Crystal  Space group  Theory  Bulk modulus [GPa]
argentic nitrate  C2/c  r2SCAN+rVV10  27
LiLa3Te4  I4/mmm  r2SCAN+rVV10  51
zinc tungsten molybdenum nitride Zn₁₇W₁₈MoN₃₆  P-3m1  r2SCAN meta-GGA  288
ScNiGa2  Cmcm  r2SCAN meta-GGA  119
intermetallic Mg₃Pt₂In  Fd-3m  r2SCAN meta-GGA  94
intermetallic FeNi₉Ga₂  P4/mmm  r2SCAN meta-GGA  205
orthorhombic Gd₂TiO₅  -  r2SCAN meta-GGA  142
L12 MnZn3  Pm-3m  r2SCAN meta-GGA  95